Compound	Space group	Case	Theory	Remark	Conduction-band effective mass [m_0]
IrN2	P21/c	+1% uniaxial strain along [010], other dimensions held	HSE	-	1.43
Ag<sub>2</sub>PdF<sub>3</sub>Br	Amm2	-	GGA-PBEsol	-	0.80
InNbO<sub>4</sub>	P2/c	-1% equibiaxial strain in (001)	r²SCAN	-	1.21
monoclinic CAsF₅N₂OSe₂	#14	-	rVV10	-	3.45
BNH<sub>2</sub>	P4<sub>3</sub>2<sub>1</sub>2	-	DFT-LDA	-	1.67
Cd<sub>3</sub>S<sub>2</sub>Se	P-4m2	-	HSE	-	0.14
Rb2AgTlF6	Fm-3m	-	GGA-PBEsol	doubtful: the gap is so narrow that the bands may be inverted	0.46
CsScS<sub>2</sub>	P6<sub>3</sub>/mmc	under 2 GPa pressure	GGA-PBEsol	-	0.50
Ag<sub>2</sub>TiBr<sub>6</sub>	R-3	-	SCAN+rVV10	doubtful	1.56
HfPtS3Te	P3m1	+4.5% uniaxial strain along [0001]	rev-vdW-DF2	doubtful: the gap is so narrow that the bands may be inverted	0.61
Na<sub>2</sub>ZnSiSe<sub>4</sub>	I-4	-	MS2	-	0.25
AlN	Fm-3m	+1.5% uniaxial strain along [001], other dimensions held	r²SCAN	-	0.39